formula & symmetry & theory & result \\
\hline
tetragonal NiBaSe2 & P4/nmm & r²SCAN & highest spin moment in any atom-centred sphere 0.95 Bohr magnetons \\
monoclinic Mo4Nb & C2/m & r²SCAN & average partial charge on niobium by Bader partitioning 0.55 e; average partial charge on molybdenum by Bader partitioning -0.14 e \\
La3IrAl3Sn2 & P-62m & r²SCAN & Im ε_inter at ħω = 3 eV 19; Im ε_inter at ħω = 5 eV 8.7 \\
triclinic C7H7N5O2S & P-1 & r2SCAN+rVV10 shifted to the HSE06 gap & n(0) 1.79; high-frequency relative permittivity 3.20; refractive index at 589 nm 1.83; Δn(λ → ∞) 0.369; double refraction for 589 nm light 0.405; Abbe coefficient 25 \\
orthorhombic Ca4N2Se & Cmcm & r²SCAN & formation energy -1.32 eV atom⁻¹ \\
monoclinic Nb3Ta2C4 & C2/m & r²SCAN & 5d-projected local density of states at the Fermi level per eV per tantalum atom 0.44; 4d-projected local density of states at the Fermi level per eV per niobium atom 0.36; 2p-projected local density of states at the Fermi level per eV per carbon atom 0.10 \\
CsAgYBr6 & C2 & r2SCAN+rVV10 & electric field gradient (EFG) Vzz at cesium nuclei -4.17 ×10²¹ V/m²; η of the EFG at Cs 0.05; Cs NQCC (absolute value) 0.346 MHz; frequency of the uppermost Cs NQR line 0.074 MHz; electric field gradient (EFG) Vzz at silver nuclei -5.52 ×10²¹ V/m²; η of the EFG at Ag 0.01 \\
HgNi2TeO6 & R3 & r2SCAN+U & dNN(Te–O) 1.93 angstrom; dNN(Ni–O) 2.04 angstrom; dNN(Hg–O) 2.19 angstrom \\
Ti2NiPt & Pmmn & r²SCAN & wavelength at the reflectance minimum 530 nm; reflectivity at the dip 51 % \\
tetragonal Pt2Sc2La & I4/mmm & r²SCAN & CIELAB lightness L* 77; CIE 1976 a* coordinate -5; b* 16; C*ab 17 \\
triclinic As2OS2 & P-1 & r2SCAN+rVV10 & effective electron mass at 18° to the a direction 0.23 m0; electron effective mass at 6° from the b axis 2.8 m0; electron effective mass at 6° from the normal to the ab plane 15 m0 \\
tetragonal Rh3As2 & P-4m2 & r²SCAN & optical reflectivity R at 450 nm 54 %; optical reflectivity R at 550 nm 54 %; optical reflectivity R at 633 nm 53 %; optical reflectivity R at 650 nm 52 % \\
hexagonal InPt2Tb & P6_3/mmc & r²SCAN & DOS at EF 0.50 per eV per atom \\
trigonal CoNiZnF6 & P-31c & r2SCAN+U & average volume per atom 11.2 Å³/atom \\
orthorhombic Ag2CoY5 & Pbam & r²SCAN & formation energy -0.15 eV atom⁻¹ \\
tetragonal InNiY2 & P4/mmm & r²SCAN & shear modulus 33.3 GPa; tensile modulus 86.8 GPa; Poisson's ratio 0.30; D_calc 6.39 g/cm3; incompressibility K 72.9 GPa; universal anisotropy factor AU 0.24 \\
rhombohedral ZnAu2Sb & R-3m & r²SCAN & occupation n_5d per Au atom 9.7; centroid of the occupied Au 5d PDOS (EF = 0) -4.81 eV; occupation n_3d per Zn atom 10; centroid of the occupied Zn 3d PDOS (EF = 0) -7.64 eV; occupation n_5s per Sb atom 1.9; centroid of the occupied Sb 5s PDOS (EF = 0) -9.31 eV \\
monoclinic Ir2Y2Ge & C2/c & r²SCAN & occupation n_4d per Y atom 2.0; centroid of the occupied Y 4d PDOS (EF = 0) -2.82 eV; occupation n_5d per Ir atom 8.1; centroid of the occupied Ir 5d PDOS (EF = 0) -2.92 eV; occupation n_4s per Ge atom 1.4; centroid of the occupied Ge 4s PDOS (EF = 0) -9.44 eV \\
triclinic C10H13ClN3O3P & P-1 & r2SCAN+rVV10 & electric field gradient (EFG) Vzz at phosphorus nuclei -4.83 ×10²¹ V/m²; η of the EFG at P 0.75; electric field gradient (EFG) Vzz at chlorine nuclei 33.8 ×10²¹ V/m²; η of the EFG at Cl 0.18; Cl NQCC (absolute value) 66.8 MHz; frequency of the uppermost Cl NQR line 33.6 MHz \\
hexagonal SnMgSr & P-62m & r²SCAN & occupation n_5s per Sn atom 1.7; centroid of the occupied Sn 5s PDOS (EF = 0) -7.30 eV; occupation n_5p per Sn atom 4.4; centroid of the occupied Sn 5p PDOS (EF = 0) -1.79 eV \\
monoclinic Mn3HfP2 & C2/m & r²SCAN & D(EF) with spin-orbit interaction 0.42 per eV per atom; E_coh with spin-orbit coupling 4.47 eV atom⁻¹ \\
TlAgOsCl6 & C2 & r2SCAN+rVV10 & Weiss constant θ -74 K \\
tetragonal Al7Co6Y7 & P4/mbm & r²SCAN & DOS at EF 0.48 per eV per atom \\
rhombohedral BaP2TeS8 & R-3 & r²SCAN & formation energy -0.56 eV atom⁻¹ \\